DFT results

r²SCAN+rVV10 run on ZrNi5B2 (zirconium nickel boride) (space group No. 71), (010)-oriented surface, film thickness 15.2 Å finished: E_vac − E_F = 4.18 eV
r²SCAN+SOC run on Mg-Y-Zn-Al compound Mg3Y3Zn2Al (space group No. 189), (10-10)-oriented surface, film thickness 6.6 Å finished: E_vac − E_F = 3.16 eV
GGA-PBEsol run on La-Zn-In compound La6ZnIn (space group No. 139), (100)-oriented surface, film thickness 10.6 Å finished: E_vac − E_F = 3.03 eV
HSE run on Fe-Pt-Ni compound Fe3PtNi2 (space group No. 123), (110)-oriented surface, film thickness 5.5 Å finished: E_vac − E_F = 4.61 eV
MS-PBEl run on SrRu2GeAs (space group I4mm), (100) surface, 6.3 Å film finished: E_vac − E_F = 3.81 eV
HSE run on ScNiSi3 (space group Cmmm), (100) surface, 3.8 Å film finished: E_vac − E_F = 4.75 eV
BEEF-vdW run on W-Rh-Cu compound WRh2Cu, film, in (100) orientation,, t_film ≈ 8 Å, surface ∥ parent {110}_tet, Ni replacing the outermost Cu finished: E_vac − E_F = 5.04 eV
BEEF-vdW run on Pt5Al (space group Cmmm), (010) surface, 11.7 Å film finished: E_vac − E_F = 5.65 eV
GGA-PBEsol run on Ti-Ni-Zn compound Ti4NiZn (space group No. 123), (110)-oriented surface, film thickness 4.2 Å finished: E_vac − E_F = 4.07 eV
r²SCAN+SOC run on Ta-Nb-V-W compound TaNbVW (space group No. 216), (110)-oriented surface, film thickness 9.0 Å finished: E_vac − E_F = 4.72 eV
HSE run on Ba-In-Ir-Sn compound BaIn2Ir4Sn4 (space group No. 121), (100)-oriented surface, film thickness 10.6 Å finished: E_vac − E_F = 4.18 eV
r²SCAN+D3(BJ) run on FeB-type zirconium monogermanide, (110)-oriented surface, film thickness 5.1 Å finished: E_vac − E_F = 4.03 eV
HISS+SOC run on BaPt4Si4 (barium platinum silicide), film, in (100) orientation,, slab thickness of about 13 Å, surface indexed in the ordered cell finished: E_vac − E_F = 4.24 eV
r²SCAN run on Zr-Au-Ag compound Zr2AuAg (space group No. 139), (100)-oriented surface, film thickness 6.3 Å finished: E_vac − E_F = 3.80 eV
HSE run on CoSn4 (space group P4/nbm), (101) surface, 8.3 Å film finished: E_vac − E_F = 4.47 eV
vdW-DF3-opt1 run on W-Ag compound W7Ag (space group No. 65), (010)-oriented surface, film thickness 6.6 Å finished: E_vac − E_F = 4.98 eV
LDA run on SrNi4P2 (strontium nickel phosphide), film, in (001) orientation,, thickness ≈ 9 Å, indices referred to the ordered cell, Ba substituted for the outermost Sr finished: E_vac − E_F = 2.98 eV
r²SCAN run on Ta-Mo compound TaMo3 (space group No. 225), (110)-oriented surface, film thickness 8.9 Å finished: E_vac − E_F = 4.59 eV
WC run on Li-Sc-Au-Al compound LiScAuAl (space group No. 216), (110)-oriented surface, film thickness 9.0 Å finished: E_vac − E_F = 2.98 eV
GGA-PBEsol run on Ta-Nb-Ru compound Ta2Nb3Ru (space group No. 65), (010)-oriented surface, film thickness 6.8 Å finished: E_vac − E_F = 4.57 eV
GGA-PBEsol run on HfNb2Ge (space group Cmcm), (001) surface, 6.1 Å film finished: E_vac − E_F = 4.22 eV
r²SCAN run on Ca4In2O (space group I41/amd), (001) surface, 13.7 Å film finished: E_vac − E_F = 3.20 eV
rev-vdW-DF2 run on TaNb2Si2 (tantalum niobium silicide) (space group No. 127), (101)-oriented surface, film thickness 12.3 Å finished: E_vac − E_F = 4.15 eV
LDA run on Au2Bi2Ge (space group No. 2), (010)-oriented surface, film thickness 12.0 Å finished: E_vac − E_F = 4.18 eV
HSE run on Pt-Ni compound PtNi2, film, in (010) orientation,, film thickness ~11 Å (remark: doubtful: the cells may be in different spin or electronic states, so their differences needn't come from the stated change) finished: E_vac − E_F = 4.91 eV
WC run on Ir8Pt (space group I4/mmm), (101) surface, 13.9 Å film finished: E_vac − E_F = 5.37 eV
HSE run on Zr3VIn2C2 (zirconium vanadium indium carbide) (space group No. 156), (11-20)-oriented surface, film thickness 4.9 Å finished: E_vac − E_F = 3.52 eV
GGA-PBEsol run on ZrTiN (zirconium titanium nitride) (space group No. 31), (100)-oriented surface, film thickness 4.7 Å finished: E_vac − E_F = 3.44 eV
r²SCAN+SOC run on CN3Nb3Ti (space group No. 160), (11-20)-oriented surface, film thickness 4.6 Å finished: E_vac − E_F = 3.72 eV
HSE run on Sr3Al2Ge2 (space group Immm), (010) surface, 7.2 Å film finished: E_vac − E_F = 3.33 eV
HSE run on ordered Hf0.2Ti0.8N (space group No. 139), (110)-oriented surface, film thickness 6.4 Å finished: E_vac − E_F = 2.51 eV
r²SCAN run on Hf4AuSnN2 (hafnium gold tin nitride) (space group No. 187), (11-20)-oriented surface, film thickness 8.1 Å finished: E_vac − E_F = 3.62 eV